Computed values

| compound | system | functional | remark | ¹⁷O quadrupolar coupling constant C_Q [MHz] |
|---|---|---|---|---|
| amorphous InGaZnO4 (cooled at 3 K/ps) | O atom (bonded to 1 In, 1 Ga and 1 Zn; 2.45 Å from the defect) at interstitial H (charge -1; as H on metal; nearest metals Ga at 1.6 Å, Zn at 1.8 Å, Zn at 2.5 Å, Ga at 2.6 Å and Zn at 2.7 Å) | HSE06 on r²SCAN geometries | such values missed their lab check; a learned potential made the glass; usually not the lowest form at this charge | 5.81 |